Simulation summary

crystal & case & functional & remark & enthalpy relative to the separated reactants at 298 K [kJ mol⁻¹] \\
\hline
intermediate in the gas-phase ligand-exchange reaction TaHI4 + BH3 → TaH2I3 + BH2I & spin multiplicity 1, containing both the breaking and the forming bonds & PW6B95-D3(BJ)//ωB97X-D3(BJ) & not checked against measurements & -94.8 \\
post-reactive complex in the gas-phase reaction of Pt(CH2CHCH2)2 with HBr to give Pt(CH2CHCH2)Br and CH3CHCH2 & singlet state & ωB97M-V//ωB97X-D3(BJ) & not checked against measurements & -135.9 \\
an intermediate of the gas-phase silylation Ni(CH2CHCH2)Cp + Si2Cl6 → Ni(SiCl3)Cp + SiCl3CH2CHCH2 & singlet, whose only reacting bonds are the old Ni-C and the new Ni-Si & PW6B95-D3(BJ)//ωB97X-D3(BJ) & not checked against measurements & -23.1 \\
entrance-channel complex of the gas-phase YCl3 + H2O2 → Y(OOH)Cl2 + HCl protolysis & singlet state & PBE0-D3(BJ)//ωB97X-D3(BJ) & not checked against measurements & -105.9 \\
precursor complex in the gas-phase ligand metathesis of PtHF5 with BH3 giving PtH2F4 and BH2F & in the S = 1 spin state & PBE0-D3(BJ)//ωB97X-D3(BJ) & not checked against measurements; a species has a lower, rearranged form; strong spin-orbit coupling is left out & -309.8 \\
intermediate in the gas-phase ligand-exchange reaction TaBr5 + BCl3 → TaBr4Cl + BBrCl2 & spin multiplicity 1, containing both the breaking and the forming bonds & PBE0-D3(BJ)//ωB97X-D3(BJ) & not checked against measurements & -2.6 \\
entrance-channel complex of the gas-phase RhCl3 + HBr → RhBrCl2 + HCl protolysis & singlet state & PBE0-D3(BJ)//ωB97X-D3(BJ) & not checked against measurements; a ground state's spin is unsure & -50.8 \\
intermediate of the gas-phase reaction CoCp(CO) + Si(OH)3(Si(OH)3) → Co(Si(OH)3)2Cp(CO) & triplet, with both the old and the new bonds; second reactant: a molecular model of an oxygen vacancy, which is an Si-Si bond; surface modeled: silica & PBE0-D3(BJ)//ωB97X-D3(BJ) & not checked against measurements & -21.5 \\